Computed values

When N-for-O substitution at the (010)-plane 180° ferroelectric domain wall in o-phase (Pca2_1) HfO2 (Pbca-type wall with reversed tetragonal displacements and in-register polar layers, defect of charge -1 at fractional coordinates (0.25, 0.75, 0.25) of the nonpolar parent, 3-fold oxygen site, wall area per defect 53 Å²) is calculated with r2SCAN+rVV10, the shortest bond of N (at its best place at the wall) is 2.00 Å, the Bader charge of N (at its best place at the wall) is -1.71 e, the shortest bond of N (in its preferred domain) is 1.99 Å and the Bader charge of N (in its preferred domain) is -1.70 e.